Computed values

crystal & system & method & remark & result \\
\hline
Ge(100)-(2×1), with one Cl on each dimer atom & Ru atom (in O4Ru; bonded to 4 O) of reacted RuO4 (inserted into a surface bond), coverage 0.78 per nm² & r2SCAN on r2SCAN+rVV10 geometries & other products may be lower; less sure, as electrons probably drifted into a level that the hole pulls down & atoms-in-molecules (AIM) charge on Ru with the core vacancy present and its charge counted 1.19 e; gain in QTAIM electron population of the adsorbate due to the core hole (exaggerates the charge transfer) 0.78 \\
bare RuAl(110) & surface Ru atom (bonded to 6 Al and 4 Ru, and to 2 C of the adsorbate; 0.2 Å above the adsorbate-free surface's top heavy atom) beside intact adsorbed NiCp2, coverage 1.00 per nm² & r2SCAN on r2SCAN+rVV10 geometries & partly dissociated, with a bond stretched by over 18% & ground-state q$_{Bader}$(Ru) -1.42 e; atoms-in-molecules (AIM) charge on Ru with the core vacancy present and its charge counted -1.33 e \\